formula & functional & remark & result \\
\hline
amorphous hafnium lanthanum oxide (La/(Hf+La) = 0.21) & r2SCAN+rVV10 & a learned potential made the glass; this method failed its lab check; its conductivities tend to be low & κ at 300 K in the Allen-Feldman model 0.798 W/(m K); thermal diffusivity (300 K) 0.328 mm²/s \\
amorphous TiSiLaOx (Ti:Si:La = 63:24:13) & r2SCAN+rVV10 & a learned potential made the glass & average La Born effective charge Z* 4.43 e; average O Born effective charge Z* -2.32 e; average Si Born effective charge Z* 3.78 e; average Ti Born effective charge Z* 4.77 e \\
amorphous Si₀.₇₄₁N₀.₂₅₉:H (19 at.% H, 2.172 g/cc) & r2SCAN with HSE06's shift & a learned potential made the glass; this method failed a lab check: refractive index & optical constant n at 633 nm 3.239 \\
amorphous Ge–Sb–Te–Se (20 at.% Ge, 29 at.% Sb, 44 at.% Te and 7 at.% Se) & r2SCAN+rVV10 & a learned potential made the glass; this method failed its lab check; its conductivities tend to be low & κ at 300 K in the Allen-Feldman model 0.164 W/(m K); thermal diffusivity (300 K) 0.131 mm²/s \\